According to PBE+rVV10L, a film with its surfaces parallel to the (101̄1) planes of In (~12 Å thick) has a work function of 3.7 eV.

At the r2SCAN level, a (112̄0)-oriented surface of ferroelectric LiNbO₃ (10.1 Å thin film) shows an electron affinity of 3.7 eV. Experimentally, LiNbO3 (R3c) has an electron affinity of 1.5 eV.

At the SevenNet-l3i5 (machine-learned potential) level, neutral antimony on the aluminum site (SbAl) (next to 1 As and 3 Sb) in ordered AlAs₀.₅Sb₀.₅ in P3m1 (vs. pure elements, 36 atoms/cell) shows a formation energy of 1.4 eV.

According to PBE+D3(BJ), a (100)-oriented surface of AgCuIn₄ in I422 (10.3 Å thin film) (remark: doubtful: it includes the strain energy of another functional's geometry) has a surface energy of 0.9 J/m².